Computed values

At the DFT (r2SCAN) level, a Zn atom (bonded to 5 O; to 4 O without the defect; 2.22 Å from the defect) at interstitial H (charge +1; as a hydroxyl; nearest metals Zn at 2.2 Å, Zn at 2.4 Å, In at 2.5 Å, Ga at 2.7 Å and Ga at 2.8 Å) in glassy InGaZnO4 (remark: not checked against measurements; a learned potential made the glass; without the cell's charged background, about 0.2 eV higher per unit of positive charge; with the core hole its sign may differ) shows an initial-state Zn 1s binding-energy shift (relative to its element's mean in the defect-free film) of 0.55 eV and an initial-state Zn 1s binding-energy shift (relative to the same atom without the defect) of 0.10 eV.